Computed values

- hafnium titanate in I-4m2, tetragonal, (100)-oriented surface, 3.9 Å film: PBEsol+U ionization potential 7.29 eV
- α-tungsten carbide, neutral missing W atom, under +0.5% of biaxial strain in the (0001) plane, 36-atom cell: PBE mean outward relaxation of the nearest neighbours around the defect 0.103 angstrom, largest host-atom relaxation distance 0.117 angstrom
- As4 Sr3 in Fdd2, orthorhombic, (010)-oriented surface, 4.4 Å film: PBEsol ionization potential 3.44 eV
- Al3 As2 P1 in P3m1, trigonal: PBEsol ΔEf -0.47 eV atom⁻¹